Within r²SCAN, orthorhombic NbCu3Al [No. 63] is found to have a maximum distance from Nb to its first-shell neighbors of 3.247 Å.
monoclinic AlGaIn6N6Sb2 [No. 8] was studied in r²SCAN, where its average of the 4 shortest interatomic distances from the Sb site equals 2.731 Å.
Cd6Se5Te [P-3m1] was studied in rMS-RPBEl (remark: doubtful: it includes the strain energy of another functional's geometry), where its ΔEf equals -0.37 eV atom⁻¹.
Within PBEsol, cubic MnPtPdAl [No. 216] (4 GPa) is found to have a density of electronic states g(E) within roughly 0.2 eV on either side of the Fermi level of 0.479 states/eV per atom, a mean magnitude of the group velocity on the Fermi surface of 6.200 10⁵ m/s, a DOS spin polarization near EF of -20.15 % and a maximum atom-resolved spin moment of 3.572 μB.
triclinic Zn2HgTe3 [No. 1] was studied in HSE06, where its calculated smallest valence-to-conduction band gap at the same k-point equals 0.760 eV.
Within MS-PBEl, Zr6CrAs2 [P-62m] (at 15 GPa) is found to have a volume per atom of 17.6 Å³/atom.
Within r²SCAN, cubic CoIn4 [No. 229] is found to have a total magnetic moment per atom of 0.27 μB per atom.
monoclinic CuZnInSe3 [No. 8] (at the lattice parameters of CuZnGaSe3) was studied in HSE06, where its calculated VBM–CBM gap equals 0.65 eV.
triclinic Pd6CuAuIn2 [No. 2] (-1.6% (001) biaxial strain) was studied in r²SCAN, where its volume per atom equals 15.5 Å³/atom.
Within GAM, trigonal Ti3TaIn2C2 [No. 156] is found to have a density of electronic states g(E) within roughly 0.2 eV on either side of the Fermi level of 0.368 states/eV per atom.
zinc-blende Si0.5Ge0.5 [No. 216] (-1% uniaxial strain parallel to [001]) was studied in LDA, where its conduction-band effective mass equals 0.26 m_0.
CaFeSn2 [Cmcm] was studied in r²SCAN, where its ΔEf equals -0.16 eV atom⁻¹.
Within AM05, tetragonal V2PdCu [No. 123] ([001], [110] shear strain component = +4.5%) is found to have a density of electronic states g(E) within roughly 0.2 eV on either side of the Fermi level of 0.989 states/eV per atom, a mean magnitude of the group velocity on the Fermi surface of 3.114 10⁵ m/s, a strain energy per atom of 10.19 meV per atom and a stress in shear of 5.612 GPa.
trigonal CoPd2CuSn4 [No. 156] (at the lattice parameters of CoAu2CuSn4) was studied in AM05, where its density of electronic states g(E) within roughly 0.2 eV on either side of the Fermi level equals 0.624 states/eV per atom.
Within rVV10, TiAsSe4 [P2/m] (on the lattice of TiAsS4) is found to have a calculated VBM–CBM gap of 0.00 eV.
rhombohedral In2Tl2Al3Bi7 [No. 160] was studied in SevenNet-0 (machine-learned potential), where its incompressibility equals 31 GPa.
RbPbRhF6 [F-43m] (on the lattice of RbBaRhF6) was studied in HSE06, where its average nearest-neighbor distance equals 2.185 Å and its average of the 12 shortest interatomic distances from the Pb site equals 2.950 Å.
orthorhombic Ni2Pt7 [No. 69] was studied in PET-OMat-S (machine-learned potential), where its min. optical phonon freq. at Γ (imag. as negative) equals 77.23 cm-1.
Within PBEsol, trigonal Co6N [No. 162] (spins antiparallel between neighbouring (0001) planes) is found to have a cell length a of 4.309 Å, a lattice parameter c of 4.180 Å, a crystallographic density Dx of 9.082 g/cm³ and an average nearest-neighbor distance of 1.827 Å.
Within r²SCAN, monoclinic Li3NiH6 [No. 12] is found to have a crystallographic density Dx of 1.817 g/cm³, an average nearest-neighbor distance of 1.671 Å, a cell length a of 7.790 Å, a b lattice parameter of 4.491 Å, a lattice parameter c of 5.172 Å and a β (conventional cell) of 120.2 deg.
Within PBEsol, tetragonal In4Ga3AlP8 [No. 115] is found to have a conduction-band effective mass of 0.10 m_0.
tetragonal CuAlS2 [No. 84] was studied in HSE06, where its calculated VBM–CBM gap equals 4.36 eV. When CuAlS2 (chalcopyrite) is measured, the band gap is 3.5 eV (approximate).
rhombohedral NaUO4 [No. 166] was studied in LDA (remark: without LO-TO splitting), where its highest-frequency Γ mode without LO–TO splitting equals 744 cm-1.
tetragonal Ti2Co2Ag [No. 127] was studied in vdW-DF3-opt2, where its calculated VBM–CBM gap equals 0.00 eV.
trigonal HfMn3Ga8 [No. 156] (3 GPa) was studied in PBEsol, where its density of electronic states g(E) within roughly 0.4 eV on either side of the Fermi level equals 0.457 states/eV per atom, its DOS spin polarization near EF equals 3.78 % and its maximum atom-resolved spin moment equals 3.162 μB.
orthorhombic Cd4SnSe2Te3 [No. 44] was studied in r²SCAN, where its ΔEf equals -0.45 eV atom⁻¹.
cubic double perovskite Sr2AlNbO6 was studied in PBEsol, where its volume per atom equals 11.7 Å³/atom.
Within LDA (VWN), cubic MnIn12 [No. 204] (1 GPa) is found to have a density of electronic states g(E) within roughly 0.4 eV on either side of the Fermi level of 0.530 states/eV per atom, a DOS spin polarization near EF of -19.58 % and a maximum atom-resolved spin moment of 3.611 μB.
Within MACE-MPA-0 (machine-learned potential), tetragonal ZrNiGe2 [No. 129] is found to have a ΔEf of -0.59 eV atom⁻¹.
orthorhombic CaLaAgS2Se [No. 63] (at the lattice parameters of PbLaAgS2Se) was studied in HSE06, where its average nearest-neighbor distance equals 2.684 Å and its average of the 8 shortest interatomic distances from the Ca site equals 3.183 Å.
Within r²SCAN, V5Ta3 [P4/mmm] is found to have a ΔEf of 0.02 eV atom⁻¹.
Sr2AgBi [P4/mmm] (started as P4/mmm (form 1)) was studied in N12, where its density of electronic states g(E) within roughly 0.2 eV on either side of the Fermi level equals 0.464 states/eV per atom, its mean magnitude of the group velocity on the Fermi surface equals 7.733 10⁵ m/s, its elastic modulus C11 equals 27.39 GPa, its elastic modulus C12 equals 39.94 GPa, its elastic modulus C13 equals 20.31 GPa and its elastic modulus C33 equals 55.47 GPa.